Simulation summary

r²SCAN run on amorphous form of InGaZnO4, In atom (neighbours O at 2.07, 2.16, 2.21 and 2.21 Å; nearest metal In at 3.08 Å; 1.99 Å from the defect) with the most spin in its sphere at an O vacancy (charge +1; the missing O was bonded to 3 In and 1 Ga; nearest metals In at 2.0 Å, In at 2.1 Å, In at 2.4 Å, Ga at 2.4 Å and Ga at 2.9 Å) (remark: not checked against measurements; a learned potential made the glass; this method's Ga and In couplings were 30 to 70% too small in two measured radicals; the isotropic part lacks core polarization; this form is never the stable one in HSE06) finished: isotropic hyperfine constant A_iso of ¹¹⁵In = 4374 MHz, ¹¹⁵In A-tensor principal value (smallest by absolute value) = 4278 MHz, principal hyperfine parameter Aii of ¹¹⁵In (second largest in magnitude) = 4282 MHz, principal hyperfine parameter Aii of ¹¹⁵In (largest in magnitude) = 4562 MHz